Computed values

Task: estimate the DFT (r2SCAN) result for LaCuZn$_4$ (space group P$\bar{6}$m2, hexagonal).
Answer: worst-axis resistivity scaling figure of merit ρ$_0$ × λ 15.6 ×10⁻¹⁶ Ω m²

Task: estimate the r2SCAN+rVV10 result for InSnCl$_3$ (space group R3c, rhombohedral).
Answer: hole eff. mass (ab plane) 3.4 mₑ and hole effective mass along the c axis 7.4 mₑ